First-principles data

formula & symmetry & measured & functional & result \\
\hline
Rb3ScTeO6 & R-3c & - & DFT (r2SCAN) & ρ_calc 4.52 g/cc; formation energy ΔEcp relative to the most competing phases 7 meV per atom; atomization energy per atom 4.40 eV per atom \\
KSrLaV2O8 & R3m, No. 160 & - & DFT (r2SCAN) & ρ_calc 4.53 g/cc; formation energy ΔEcp relative to the most competing phases 71 meV per atom; atomization energy per atom 5.97 eV per atom \\
ferroselite (FeSe2) & - & density 7.05 g/cm³ (marcasite, from X-ray cell) & r2SCAN+rVV10 & ρ_calc 7.27 g/cc; formation energy ΔEcp relative to the most competing phases -44 meV per atom; atomization energy per atom 3.78 eV per atom \\
Ta2Se & P4/nmm & - & r2SCAN+D4 & ρ_calc 12.79 g/cc; density of states at the Fermi energy 0.64 per eV per atom \\
Nb2PtC & P63/mmc, No. 194 & - & DFT (r2SCAN) & ρ_calc 11.39 g/cc; formation energy ΔEcp relative to the most competing phases 112 meV per atom; atomization energy per atom 7.14 eV per atom; density of states at the Fermi energy 0.77 per eV per atom \\
La4Y2Cu3P3O6 & Cmc21, No. 36 & - & DFT (r2SCAN) & ρ_calc 6.03 g/cc; formation energy ΔEcp relative to the most competing phases 15 meV per atom; atomization energy per atom 6.06 eV per atom \\
La2Ni2S & R-3m, No. 166 & - & DFT (PBEsol) & ρ_calc 6.68 g/cc; formation energy ΔEcp relative to the most competing phases 69 meV per atom; density of states at the Fermi energy 0.93 per eV per atom \\
Nb3Ru & Fm-3m, No. 225 & - & BEEF-vdW & ρ_calc 9.33 g/cc; formation energy ΔEcp relative to the most competing phases 11 meV per atom; density of states at the Fermi energy 0.60 per eV per atom \\
Na2ZnSiO4 & Pc, No. 7 & density 3.4 g/cm³ (single crystal) & DFT (r2SCAN) & ρ_calc 3.39 g/cc; formation energy ΔEcp relative to the most competing phases -19 meV per atom; atomization energy per atom 4.80 eV per atom \\
Ag2CdGeS4 & Pmn21, No. 31 & density 4.8334 g/cm³ (orthorhombic, Pmn2_1, X-ray density) & DFT (r2SCAN) & ρ_calc 4.78 g/cc; formation energy ΔEcp relative to the most competing phases -10 meV per atom; atomization energy per atom 3.26 eV per atom \\
Li3Cd2SbO6 & C2/m, No. 12 & - & DFT (r2SCAN) & ρ_calc 5.90 g/cc; atomization energy per atom 3.95 eV per atom \\
LiTiAl6 & P4/mmm, No. 123 & - & DFT (r2SCAN) & ρ_calc 2.87 g/cc; formation energy ΔEcp relative to the most competing phases 29 meV per atom; atomization energy per atom 3.73 eV per atom; density of states at the Fermi energy 0.42 per eV per atom \\
BaRuO4 & I41/amd, No. 141 & - & DFT (r2SCAN) & ρ_calc 4.43 g/cc; formation energy ΔEcp relative to the most competing phases 36 meV per atom; atomization energy per atom 5.06 eV per atom \\
Na2HfTeO6 & P-31c, No. 163 & - & DFT (r2SCAN) & ρ_calc 5.56 g/cc; atomization energy per atom 5.02 eV per atom \\
NdMoN3 & R3c, No. 161 & - & DFT (r2SCAN) & ρ_calc 7.31 g/cc; formation energy ΔEcp relative to the most competing phases 21 meV per atom \\
ZnSnP2 & R-3m, No. 166 & ZnSnP2 (chalcopyrite, I-42d): density 4.527 g/cm³ (X-ray) & r2SCAN+rVV10 & ρ_calc 4.58 g/cc; formation energy ΔEcp relative to the most competing phases 88 meV per atom; atomization energy per atom 3.24 eV per atom; density of states at the Fermi energy 0.10 per eV per atom \\
TlSr2Cr2OsO12 & C2/c, No. 15 & - & DFT (r2SCAN) & ρ_calc 5.34 g/cc; formation energy ΔEcp relative to the most competing phases 38 meV per atom; atomization energy per atom 5.06 eV per atom \\
PbScO2 & R-3m, No. 166 & - & DFT (r2SCAN) & ρ_calc 7.51 g/cc; formation energy ΔEcp relative to the most competing phases 107 meV per atom; atomization energy per atom 5.75 eV per atom; density of states at the Fermi energy 0.09 per eV per atom \\
HfW2O8 & P-31c, No. 163 & - & r2SCAN+rVV10 & ρ_calc 6.74 g/cc; formation energy ΔEcp relative to the most competing phases 70 meV per atom; atomization energy per atom 6.89 eV per atom \\
SrBiAlTiO6 & R3, No. 146 & - & DFT (r2SCAN) & ρ_calc 6.78 g/cc; formation energy ΔEcp relative to the most competing phases 46 meV per atom; atomization energy per atom 5.78 eV per atom \\
HgSiTe2 & I4/mcm, No. 140 & - & r2SCAN+rVV10 & ρ_calc 6.40 g/cc; formation energy ΔEcp relative to the most competing phases 124 meV per atom; atomization energy per atom 2.65 eV per atom; density of states at the Fermi energy 0.07 per eV per atom \\
VSbO4 & P-1, No. 2 & VSbO4 (P42/mnm): density 5980 kg/m³ & r2SCAN+D4 & ρ_calc 4.51 g/cc \\
Ba2GaNbO6 & Fm-3m, No. 225 & - & DFT (r2SCAN) & ρ_calc 6.75 g/cc; formation energy ΔEcp relative to the most competing phases -5 meV per atom; atomization energy per atom 5.98 eV per atom \\
Ba2SrTeO6 & R-3, No. 148 & - & r2SCAN+rVV10 & ρ_calc 6.19 g/cc; formation energy ΔEcp relative to the most competing phases -45 meV per atom; atomization energy per atom 5.23 eV per atom \\